Computed values

Calculations on lithium tetrahydroborate in P42/m with r2SCAN meta-GGA yield a density of 0.70 g/cm³, an energy above competing phases of 19 meV/atom and a cohesive energy of 3.21 eV/atom. Experimentally, LiBH4 (phase not stated) has a density of 0.66 g/cm³ (298 K, orthorhombic). With r2SCAN meta-GGA, we obtain for Rb2HgO2 in I4/mmm a formation energy of -1.2 eV/atom. With r2SCAN meta-GGA, we obtain for YOsO4 in P21 a lead of the lowest order, collinear or not, over parallel spins of 174 meV per magnetic atom. With r2SCAN meta-GGA, we obtain for LiV7As8 in C2/m a formation energy of -0.6 eV/atom. Calculations on the (113) surface of Li3CaCuTe3 in P21/m with r2SCAN+rVV10 yield a surface energy of 0.4 J/m2. Calculations on SrSnP2 in P212121 with r2SCAN+rVV10 yield a shear modulus of 24 GPa and a Young's modulus of 63 GPa. With a learned potential, on a structure that the potential relaxed and DFT didn't, we obtain for CdSn8S21 in Cm a volume by a learned potential, on a structure that it relaxed and DFT didn't of 27.15 Å³ per atom, a formation energy by a learned potential, on a structure that it relaxed and DFT didn't of -0.385 eV per atom and an energy above rivals by a learned potential, on a structure that it relaxed and DFT didn't of 84 meV per atom. Calculations on GdNi3O6 in P21/c with r2SCAN+U yield a bulk modulus of 106 GPa.